First-principles data

Ru impurity at the Σ7 (321)[-111] symmetric tilt grain boundary of face-centered cubic Cu, substituting on the most compressed Cu site, one solute atom per 0.96 nm²
functional: DFT-r2SCAN
remark: this method missed its lab check
segregation energy from substitutional solution in bulk copper (negative when the solute is bound): 0.43 eV